| crystal | system | theory | result |
|---|---|---|---|
| an adlayer of atomic Cl on Mo(321) | 1.11 nm² cell | rev-vdW-DF2 | Φ at 12.6 adsorbates per nm² 5.29 eV; mean Bader charge per adsorbate at 12.6 per nm² -0.51 e; Φ at 13.5 adsorbates per nm² 5.68 eV; mean Bader charge per adsorbate at 13.5 per nm² -0.49 e |
| CH3O on Ru(10-15) | 1.35 nm² of surface per periodic cell | rev-vdW-DF2 | Φ at 5.9 adsorbates per nm² 3.58 eV; mean Bader charge per adsorbate at 5.9 per nm² -0.49 e; Φ at 6.6 adsorbates per nm² 3.46 eV; mean Bader charge per adsorbate at 6.6 per nm² -0.49 e; Φ at 8.9 adsorbates per nm² 3.34 eV; mean Bader charge per adsorbate at 8.9 per nm² -0.50 e |